Simulation summary

| compound | space group | system | functional | remark | γ_surf [J m-2] |
|---|---|---|---|---|---|
| tetragonal intermetallic SrPdAuSn₂ | P4/nmm, tetragonal | (100) slab, 4.7 Å film | GGA-PBEsol | - | 0.80 |
| rhombohedral titanium gold carbide Ti₂Au₂C | R3̄m, rhombohedral | (101̄1) slab, 7.9 Å film | HSE | doubtful: it includes the strain energy of another functional's geometry | 1.69 |
| tetragonal ordered Cd₀.₂₅Hg₀.₅Zn₀.₂₅S | I4̄2m, tetragonal | (100) slab, 11.5 Å film | DFT-LDA | doubtful: it includes the strain energy of another functional's geometry | 0.84 |
| Ru3Co | P63/mmc | (10-10) surface, 13.7 Å film | MACE-MPA-0 (machine-learned potential) | - | 2.60 |
| tetragonal intermetallic Fe₇Co | I4/mmm, tetragonal | (100) slab, 9.9 Å film | MACE-MPA-0 (machine-learned potential) | - | 2.45 |
| Cd5SSe4 | I-4m2 | (100) surface, 6.4 Å film | r2SCAN+rVV10 | - | 0.52 |
| orthorhombic intermetallic HfPdGa₂ | Pnma, orthorhombic | (100) slab, 9.8 Å film | GGA-PBEsol | - | 1.98 |
| monoclinic sodium gallium iodide Na₄GaI₅ | C2/m, monoclinic | (100) slab, 19.7 Å film | PET-MAD-S 1.6 (machine-learned potential) | - | 0.30 |
| Sr2NbN3 | C2/c | (001) surface, 12.5 Å film | r2SCAN+SOC | doubtful: it includes the strain energy of another functional's geometry | 0.97 |
| rhombohedral intermetallic Co₃Ga₂Al₂ | R3̄m, rhombohedral | (0001) slab, 12.8 Å film | r²SCAN | - | 1.54 |
| tetragonal GaGe₂Bi | I4̄2d, tetragonal | (110) slab, 6.4 Å film | WC | doubtful: it includes the strain energy of another functional's geometry | 0.60 |
| tetragonal ordered Ba₀.₅Sr₀.₅WO₄ | I4̄m2, tetragonal | (100) slab, 3.9 Å film | SevenNet-l3i5 (machine-learned potential) | - | 0.31 |
| orthorhombic intermetallic CoGa₂Al₆ | Immm, orthorhombic | (001) slab, 6.2 Å film | r²SCAN | - | 0.98 |
| rhombohedral cesium lanthanum telluride CsLaTe₂ | R3̄m, rhombohedral | (112̄0) slab, 9.4 Å film | HSE | - | 0.38 |
| tetragonal strontium scandium arsenide SrScAs | P4/nmm, tetragonal | (101) slab, 11.6 Å film | PET-OMAD-S (machine-learned potential) | - | 0.70 |
| Sr3ZnIn | Cmcm | (001) surface, 5.6 Å film | PET-OMat-S (machine-learned potential) | - | 0.40 |